{"compound": "Ni2GaSi", "space_group": "P4/mmm", "method": "DFT-r2SCAN", "ΔH_f [eV atom⁻¹]": -0.37}